Computed values

CaCuO2 in P21/m; r2SCAN; density-of-states mass of conduction electrons: 5.4 mₑ; effective density of states at the conduction band edge at room temperature: 3.1e+20 cm⁻³; ΔE to next CB (same spin): 0.04 eV; mh*: 1.8 mₑ; hole density-of-states effective mass: 6.5 mₑ; effective DOS Nv (T = 300 K): 4.1e+20 cm⁻³
Nd3Sb5O12 in #217; r2SCAN; density-of-states mass of conduction electrons: 12 mₑ; effective density of states at the conduction band edge at room temperature: 1e+21 cm⁻³; energy offset of the second conduction band from the first: 0.00 eV; mh*: 5.9 mₑ; hole density-of-states effective mass: 11 mₑ; effective DOS Nv (T = 300 K): 9.1e+20 cm⁻³
K2PtO2 in Immm; r2SCAN; density-of-states mass of conduction electrons: 11 mₑ; effective density of states at the conduction band edge at room temperature: 9.6e+20 cm⁻³; energy offset of the second conduction band from the first: 1.46 eV; mh*: 2.1 mₑ; hole density-of-states effective mass: 6.9 mₑ; effective DOS Nv (T = 300 K): 4.5e+20 cm⁻³
Ag3TaF8 in C2/c; r2SCAN; density-of-states mass of conduction electrons: 0.59 mₑ; effective density of states at the conduction band edge at room temperature: 1.1e+19 cm⁻³; energy offset of the second conduction band from the first: 0.79 eV; mh*: 11 mₑ; hole density-of-states effective mass: 10 mₑ; effective DOS Nv (T = 300 K): 8.4e+20 cm⁻³
Rb3ThU2O9 in #156; r2SCAN+U; density-of-states mass of conduction electrons: 26 mₑ; effective density of states at the conduction band edge at room temperature: 3.4e+21 cm⁻³; ΔE to next CB (same spin): 0.45 eV; energy of the opposite-spin conduction band minimum above the CBM: 0.03 eV; hole density-of-states effective mass: 23 mₑ; effective DOS Nv (T = 300 K): 2.8e+21 cm⁻³
TiIrBi in F-43m; r2SCAN; density-of-states mass of conduction electrons: 0.27 mₑ; effective density of states at the conduction band edge at room temperature: 3.5e+18 cm⁻³; energy offset of the second conduction band from the first: 1.03 eV; mh*: 0.89 mₑ; hole density-of-states effective mass: 2.8 mₑ; effective DOS Nv (T = 300 K): 1.1e+20 cm⁻³
BiCrPoO6 in P-31c; r2SCAN; density-of-states mass of conduction electrons: 1.9 mₑ; effective density of states at the conduction band edge at room temperature: 6.4e+19 cm⁻³; ΔE to next CB (same spin): 0.05 eV; mh*: 3.5 mₑ; hole density-of-states effective mass: 4.8 mₑ; effective DOS Nv (T = 300 K): 2.6e+20 cm⁻³
K3NdHo2Te6 in #12; r2SCAN+rVV10; density-of-states mass of conduction electrons: 1.3 mₑ; effective density of states at the conduction band edge at room temperature: 3.9e+19 cm⁻³; energy offset of the second conduction band from the first: 0.22 eV; mh*: 0.52 mₑ; hole density-of-states effective mass: 0.98 mₑ; effective DOS Nv (T = 300 K): 2.5e+19 cm⁻³
Ti2Se9 in #2; r2SCAN+rVV10; density-of-states mass of conduction electrons: 2.5 mₑ; effective density of states at the conduction band edge at room temperature: 1e+20 cm⁻³; energy offset of the second conduction band from the first: 0.38 eV; mh*: 1.9 mₑ; hole density-of-states effective mass: 3.5 mₑ; effective DOS Nv (T = 300 K): 1.6e+20 cm⁻³
Cd2SbAt in I-42d; r2SCAN+rVV10; density-of-states mass of conduction electrons: 0.069 mₑ; effective density of states at the conduction band edge at room temperature: 4.5e+17 cm⁻³; energy offset of the second conduction band from the first: 1.67 eV; mh*: 0.62 mₑ; hole density-of-states effective mass: 2.7 mₑ; effective DOS Nv (T = 300 K): 1.1e+20 cm⁻³
La2AlP3 in C2/c; r2SCAN; density-of-states mass of conduction electrons: 1.1 mₑ; effective density of states at the conduction band edge at room temperature: 2.9e+19 cm⁻³; energy offset of the second conduction band from the first: 0.00 eV; mh*: 0.57 mₑ; hole density-of-states effective mass: 0.68 mₑ; effective DOS Nv (T = 300 K): 1.4e+19 cm⁻³
Ba4BiAsI2 in #10; r2SCAN+rVV10; density-of-states mass of conduction electrons: 0.86 mₑ; effective density of states at the conduction band edge at room temperature: 2e+19 cm⁻³; energy offset of the second conduction band from the first: 0.00 eV; mh*: 1.1 mₑ; hole density-of-states effective mass: 2.2 mₑ; effective DOS Nv (T = 300 K): 7.9e+19 cm⁻³
GdFeTeO6 in P-31c; r2SCAN+U; density-of-states mass of conduction electrons: 13 mₑ; effective density of states at the conduction band edge at room temperature: 1.2e+21 cm⁻³; ΔE to next CB (same spin): 0.00 eV; mh*: 8.9 mₑ; hole density-of-states effective mass: 13 mₑ; effective DOS Nv (T = 300 K): 1.2e+21 cm⁻³
C6H16N2O10Te2V2 in P-1; r2SCAN+rVV10; density-of-states mass of conduction electrons: 6.6 mₑ; effective density of states at the conduction band edge at room temperature: 4.3e+20 cm⁻³; energy offset of the second conduction band from the first: 0.20 eV; mh*: 2.7 mₑ; hole density-of-states effective mass: 3.4 mₑ; effective DOS Nv (T = 300 K): 1.6e+20 cm⁻³
C7H8N2O3 in #62; r2SCAN+rVV10; density-of-states mass of conduction electrons: 15 mₑ; effective density of states at the conduction band edge at room temperature: 1.5e+21 cm⁻³; energy offset of the second conduction band from the first: 0.00 eV; mh*: 3.5 mₑ; hole density-of-states effective mass: 3.2 mₑ; effective DOS Nv (T = 300 K): 1.5e+20 cm⁻³
CaGa2As2 in #10; r2SCAN; density-of-states mass of conduction electrons: 0.26 mₑ; effective density of states at the conduction band edge at room temperature: 3.4e+18 cm⁻³; energy offset of the second conduction band from the first: 0.11 eV; mh*: 0.52 mₑ; hole density-of-states effective mass: 1.1 mₑ; effective DOS Nv (T = 300 K): 2.9e+19 cm⁻³